Q: What does PET-MAD-S 1.6+D3(BJ) (machine-learned potential) give for SnGeTe3S [P1]?
A: The bulk modulus is 19 GPa.

Q: What does DFT-r2SCAN give for Cd substituting for Ag (site 3 of 3) in Ag2Cu [C2/m] (1 in 24)?
A: The substitution energy is -0.26 eV.

Q: What does DFT-HSE06 give for the (11-20) rhombohedral Sc-Hf-Zr compound ScHf2Zr4 surface [R-3m, no. 166] (thickness t = 4.8 Å)?
A: The calculated band gap is 0.00 eV.

Q: What does DFT-r2SCAN give for Rh9BiP5 [P1] (close pair)?
A: The density of states within about 0.4 eV of the Fermi level is 0.399 states/eV per atom.

Task: estimate the DFT (LDA) result for the (10-10) hexagonal potassium strontium antimonide KSrSb surface [P6_3/mmc, no. 194] (thickness t = 5.0 Å).
Answer: calculated band gap 0.00 eV

Task: estimate the r2SCAN+SOC result for In substituting for Ag (next to 7 Ag and 6 Cu) in Ag5Cu3 [Pmm2] (1 in 20).
Answer: density of states within about 0.4 eV of the Fermi level 0.281 states/eV per atom

Q: What does DFT-PBEsol give for tetragonal La-Rh-Pd-In compound LaRhPdIn2 [P4/nmm, no. 129]?
A: The bulk modulus is 99 GPa.

Task: estimate the DFT (LDA) result for Hf2PdNiSi2 [R3m].
Answer: volume 16.5 Å³/atom

Q: What does r2SCAN+rVV10 give for a neutral Bi vacancy in Na3Ba3PBi2 [P31m] (27-atom cell) (remark: doubtful: the moment doesn't fit the electron count, so bands are partly filled on this k-mesh)?
A: The net spin moment of the cell is 0.750 μB and the largest spin moment on one atom is 0.044 μB.

Q: What does WC give for a (001) film of Hf-Sn compound Hf2Sn (about 14 Å thick, with niobium in place of the outermost hafnium)?
A: The density of states within about 0.2 eV of the Fermi level is 1.348 states/eV per atom.

Task: estimate the r2SCAN+D3(BJ) result for H substituting for O (site 2 of 2) in YBiV2O8 [I-4m2] (12.5% H).
Answer: net spin moment of the cell 1 μB

Task: estimate the DFT-HSE06 result for silicon-site antimony (SbSi) (4-fold site) in rhombohedral molybdenum cobalt nickel silicide Mo2CoNiSi2 [R3m, no. 160] (1-in-8 replacement) (remark: doubtful: the k-mesh, or the interpolation on it, may be too coarse).
Answer: density of states within about 0.4 eV of the Fermi level 0.642 states/eV per atom

Q: What does DFT (LDA) give for the (100) surface of AlSnS2 [I4/mcm] (7.8 Å film)?
A: The calculated band gap is 0.00 eV.

Task: estimate the DFT-PBEsol result for NdPtIn [P-62m].
Answer: volume 22.2 Å³/atom

Task: estimate the DFT-r2SCAN result for the (110) cubic Mg-Y-Au-Cu compound MgYAuCu surface [F-43m, no. 216] (thickness t = 9.5 Å).
Answer: work function 3.25 eV

Task: estimate the DFT-r2SCAN result for the (110) cubic Y-Pt-Pd-In compound YPtPdIn surface [F-43m, no. 216] (thickness t = 9.5 Å).
Answer: density of states within about 0.2 eV of the Fermi level 0.493 states/eV per atom